crystal  space group  system  method  remark  result
Li9Ca2MgOF13  I4/mmm  -  r²SCAN  -  bulk modulus K 81 GPa
copper cobalt indium selenide (CuCoIn2Se5)  P1, no. 1  -  r2SCAN+rVV10  -  ΔEf -0.46 eV/atom
vanadium chromium cobalt silicide (VCrCo2Si2)  P-62m, no. 189  -  r²SCAN  -  modulus of elasticity in shear 123 GPa; elastic modulus 298 GPa
TaO2(NO3)  C2/c, no. 15  -  r2SCAN+rVV10  -  ΔEf -1.65 eV/atom
AlP3O6N2  C2  -  diffusion Monte Carlo on cohesion (with LDA's fixed nodes, against r2SCAN+rVV10)  -  cohesive energy correction ΔE_coh from diffusion quantum Monte Carlo -0.08 eV/atom
La4Ni5Ru intermetallic  C2/m, no. 12  -  r²SCAN  -  D_calc 8.19 g/cm³; E_compound − E_competing phases 5 meV atom⁻¹; energy of cohesion 4.81 eV/atom; density of states at the Fermi level 0.58 per eV per atom
FeIr3  I4/mmm  (110) surface  r²SCAN  -  vacuum work function 4.69 eV
MgSi3S2  R-3m, no. 166  -  r²SCAN  -  ΔEf -0.74 eV/atom
strontium vanadium oxide (SrVO3)  P6_3/mmc, no. 194  -  r²SCAN  -  bulk modulus K 143 GPa
Sb4Si2Te13  P2, no. 3  NM calculation  r2SCAN+rVV10  -  D_calc 5.90 g/cm³; energy of cohesion 2.88 eV/atom; density of states at the Fermi level 0.322 per eV per atom
Y2RuO4F  I4/m, no. 87  -  r²SCAN  the magnetic order is undecided  magnetic moment per atom 0.03 Bohr magnetons per atom
BaLa5Ga3  P4  -  PET-OMat, harmonic, on a structure that the potential relaxed and DFT didn't  -  lowest zone-center optical phonon frequency (MLIP, imaginary shown as negative) -21 cm^-1; ML-potential frequency of the top Gamma-point phonon excluding the LO shift 169 cm^-1; minimum phonon frequency over cell-doubling q-points with a machine-learned interatomic potential (negative values denote imaginary frequencies) -21 cm^-1; wavenumber of the largest imaginary mode from a machine-learned force field (written as negative, 0 if absent) -21 cm^-1; highest phonon frequency from a machine-learned interatomic potential 169 cm^-1
Sc3Sn  P63/mmc  -  r²SCAN  -  ΔEf -0.51 eV/atom
Ni9Cu3Ge10Si2  Pm, no. 6  -  r2SCAN+rVV10  -  modulus of elasticity in shear 51 GPa; elastic modulus 136 GPa
HfTi2Ni9  P63/mmc  -  r²SCAN  -  modulus of elasticity in shear 101 GPa; elastic modulus 260 GPa
LiFe2Pt intermetallic  F-43m, no. 216  -  r²SCAN  -  highest magnetic moment on any atom 3.07 μ_B; magnetic polarization J 1.40 T; magnitude of the spin polarisation of the Fermi-level density of states 69 %; lowest energy among non-FM spin configurations, referenced to FM 95 meV per magnetic atom
Cu3MoO3  Pmma  -  r²SCAN  -  ΔEf -1.14 eV/atom
iron hydride (Fe6H)  C2/m, no. 12  -  r²SCAN  -  V/N 10.4 Å³ per atom
BaV3Rh5 intermetallic  Cmcm, no. 63  -  r²SCAN  -  ΔEf -0.33 eV/atom
Au2CSe  Pc, no. 7  -  r2SCAN+rVV10  -  D_calc 11.31 g/cm³; E_compound − E_competing phases 61 meV atom⁻¹; energy of cohesion 4.49 eV/atom; density of states at the Fermi level 0.20 per eV per atom
lithium beryllium silicide (Li2BeSi3)  I-42d, no. 122  -  r²SCAN  -  calculated energy band gap 0.25 eV
magnesium nickel chromium sulfide (MgNiCr4S8)  I-4m2, no. 119  -  r²SCAN  -  V/N 17.9 Å³ per atom
GaCrMoTe4  Cm  -  r2SCAN+rVV10  -  ΔEf -0.31 eV/atom
rubidium strontium antimonide (RbSrSb)  P4/nmm, no. 129  -  HSE06  -  calculated energy band gap 1.85 eV
Cr3Mn2 intermetallic  I4/mmm, no. 139  (112) facet  r2SCAN+rVV10  -  surface energy σ 2.63 J/m²
molybdenum telluride (MoTe)  P-1, no. 2  -  r2SCAN+rVV10  -  highest magnetic moment on any atom 0.57 μ_B; magnetic polarization J 0.00 T; magnitude of the spin polarisation of the Fermi-level density of states 0.00 %; lowest energy among non-FM spin configurations, referenced to FM -56 meV per magnetic atom
CoNb2N3  P63/mcm  -  r²SCAN  -  magnetic moment per atom 0.00 Bohr magnetons per atom
Bi2CrS4  C2/m  -  r2SCAN+rVV10  -  ΔEf -0.57 eV/atom
Hf3In2Ga intermetallic  I4mm, no. 107  -  r²SCAN  the magnetic order is undecided  magnetic moment per atom 0.03 Bohr magnetons per atom
Zr2Nb4Fe7 intermetallic  R-3m, no. 166  -  r²SCAN  -  V/N 15.1 Å³ per atom
(H3O)Ru3O6(SO4)2  R3m, no. 160  -  r2SCAN+rVV10  the magnetic order is undecided  magnetic moment per atom 0.06 Bohr magnetons per atom
CrGe  P213  -  r²SCAN  -  magnetic moment per atom 0.00 Bohr magnetons per atom